Computed values

compound, symmetry, functional, energy relative to the I4/mmm ordering [meV/atom]
orthorhombic NiIr₂, "Cmcm, orthorhombic", MACE-MPA-0 (machine-learned potential), -11.41